Calculated properties

When Ti in an interstitial position in beta-silicon nitride (charge +2, spin 1, about S6 symmetry, nucleus: N with 3 Si at 1.73 to 1.75 Å, 3.25 Å from the atom with the most spin, mean of 6 alike) is calculated with HSE06 hybrid DFT, the smallest-magnitude principal value of the ¹⁴N hyperfine tensor is 0.33 MHz, the nitrogen-14 hyperfine interaction tensor eigenvalue with the middle absolute value is 0.34 MHz, the largest-magnitude principal value of the ¹⁴N hyperfine tensor is 1.29 MHz and the core-polarization contribution to the ¹⁴N isotropic hyperfine coupling constant is -0.15 MHz.
We ran HSE06 hybrid DFT on F on O's site next to a vacancy of Si in Si2N2O in Cmc21 (charge -2, spin 1/2, about C1 symmetry, nucleus: N with 3 Si at 1.72 to 1.76 Å, 2.63 Å from the atom with the most spin) and found that its smallest-magnitude principal value of the ¹⁴N hyperfine tensor is 6.15 MHz, its nitrogen-14 hyperfine interaction tensor eigenvalue with the middle absolute value is 6.25 MHz, its largest-magnitude principal value of the ¹⁴N hyperfine tensor is 14.7 MHz and its core-polarization contribution to the ¹⁴N isotropic hyperfine coupling constant is -2.50 MHz.
When Si incorporated on the N sublattice in wurtzite aluminum nitride in P63mc, #186 (charge +2, spin 3/2, about C3v symmetry, nucleus: N with 4 Al at 1.84 to 1.91 Å, 3.17 Å from the atom with the most spin, mean of 6 alike) is calculated with HSE06 hybrid DFT, the smallest-magnitude principal value of the ¹⁴N hyperfine tensor is 1.94 MHz, the nitrogen-14 hyperfine interaction tensor eigenvalue with the middle absolute value is 1.96 MHz, the largest-magnitude principal value of the ¹⁴N hyperfine tensor is 5.66 MHz and the core-polarization contribution to the ¹⁴N isotropic hyperfine coupling constant is -1.10 MHz.
When Zn incorporated on the Ga sublattice in hexagonal gallium nitride (charge 0, spin 1/2, about Cs symmetry, nucleus: N with 3 Ga at 1.94 to 1.95 Å and 1 Zn at 2.15 Å, with the most spin) is calculated with HSE06 hybrid DFT, the smallest-magnitude principal value of the ¹⁴N hyperfine tensor is -3.69 MHz, the nitrogen-14 hyperfine interaction tensor eigenvalue with the middle absolute value is -3.73 MHz, the largest-magnitude principal value of the ¹⁴N hyperfine tensor is 63.0 MHz and the core-polarization contribution to the ¹⁴N isotropic hyperfine coupling constant is -22.8 MHz.